Simulation summary

Calculations on an O atom (bonded to 1 In and 2 Ga; 2.22 Å from the defect) at interstitial H (charge -1; as H on metal; nearest metals In at 1.8 Å, In at 2.0 Å, Ga at 2.4 Å, Ga at 3.3 Å and Ga at 3.6 Å) in a-In-Ga-O (cation ratio In:Ga = 2:1) with r²SCAN (remark: not checked against measurements; a learned potential made the glass; usually not the lowest form at this charge; without the cell's charged background, about 0.2 eV higher per unit of positive charge; with the core hole its sign may differ) yield an initial-state contribution to the O 1s binding energy shift from the average over O atoms in the defect-free film of 0.10 eV and an initial-state O 1s core-level shift (CLS) from the same atom's binding energy in the pristine structure of -0.24 eV.